crystal, space group, system, method, remark, result
SrAgIn₂, #63, "In_{Ag}⁰, 32-atom cell", LDA, -, electronic density of states near the Fermi level (within about 0.4 eV) 0.390 states/eV per atom
La₈Sn₅P, #82, "Va_{La}⁰ (9-fold site), 28-atom cell", PBEsol, -, electronic density of states near the Fermi level (within about 0.4 eV) 0.741 states/eV per atom
Ir7SbSi10, Pm, middle pair, SCAN+rVV10, doubtful: it includes the strain energy of another functional's geometry, pair interaction energy (negative = attractive) -0.621 eV
cubic calcium fluoride, -, "Co_{Ca}, 1 in 8", PBEsol, -, total spin magnetic moment of the cell 3 Bohr magnetons; largest single-site spin moment (m_max) 2.639 Bohr magnetons
(1 0 0)-oriented Mg₄Pt₂Ga₃ surface, #12, 13.6 Å film, EV93, -, electronic density of states near the Fermi level (within about 0.2 eV) 0.311 states/eV per atom
(10-10)-oriented Au₂Zn₃ surface, #164, 11.1 Å film, GAM, doubtful: it includes the strain energy of another functional's geometry, surface energy σ 0.72 J m⁻²
Y₂PtTe, -, "(11-20)-oriented film, about 12 Å thick (on the ordered crystal's own axes), with Ni for the outermost Pt", PBEsol, -, work function 3.34 eV
(1 0 0)-oriented Ba₄LaO₅ surface, #79, 8.5 Å film, HSE06, -, calculated energy band gap 0.00 eV
(1 0 0)-oriented Cr₃Rh₄ surface, #139, 6.6 Å film, r2SCAN, doubtful, magnetization M 0.12 μ_B/atom
SrLa₃Pd₄As₄, #12, -, HSE06, -, ΔHf -1.42 eV/atom
TiCu₃O₄, #8, -, HSE06, -, electronic density of states near the Fermi level (within about 0.2 eV) 0.284 states/eV per atom
CaZrAs2O8, C2/m, -, MACE-MPA-0 (machine-learned potential), -, Hill shear modulus 35.86 GPa; polycrystalline Young's modulus (Hill) 89.15 GPa; highest Γ-point phonon frequency of the simulation cell 887.8 cm⁻¹; Poisson's ratio νH in the Hill approximation 0.243; polycrystalline longitudinal sound velocity 5.294 km s⁻¹; S-wave velocity of the polycrystalline material 3.084 km s⁻¹
(0 0 1)-oriented LuMoO₄Cl surface, #2, 13.0 Å film, LDA, -, calculated lowest direct band-gap energy E_dir 2.524 eV
Mg₆YTi, #123, "Va_{Ti}⁰, 32-atom cell", SOGGA, -, electronic density of states near the Fermi level (within about 0.4 eV) 0.908 states/eV per atom; spin polarization near EF 3.16 %; total spin magnetic moment of the cell 2.493 Bohr magnetons; largest single-site spin moment (m_max) 1.152 Bohr magnetons
(1 1 0)-oriented RuIr₅ surface, #123, 5.7 Å film, LDA, doubtful: it includes the strain energy of another functional's geometry, surface energy σ 3.87 J m⁻²
Mg₂RuFeO₆, #146, "Va_{Mg}⁰ (site 1 of 2), 40-atom cell, from the pure elements", r2SCAN, "doubtful: the cells may be in different spin or electronic states, so their differences needn't come from the stated change", ΔEf 6.27 eV